ScAsSe3 (P21/m) | HSE06 | calculated band gap Eg: 1.2 eV
CrB-type YSi, ε_biax = +1.5% in the (100) plane | WC | calculated band gap Eg: 0.0 eV [observed: unstrained YSi (Cmcm): band gap 0 eV (metallic, no gap)]
orthorhombic CaLa2PtAl3Ge2 (#38) | HSE06 | calculated band gap Eg: 0.0 eV
ilmenite-type ZnTiO3 (#148) | B3LYP | calculated band gap Eg: 5.0 eV [observed: band gap 3.1 eV]
orthorhombic Sc5GaN6 (#47), in the Sc5InN6 lattice | DD-RSH-CAM | calculated band gap Eg: 1.6 eV
tetragonal Zn5Ag (#123) | vdW-DF3-opt1 | calculated band gap Eg: 0.0 eV
NbNiCu (I4mm) | HSE06 | calculated band gap Eg: 0.0 eV
tetragonal Y6Zn2AlIn3 (#107) | r2SCAN-L | calculated band gap Eg: 0.0 eV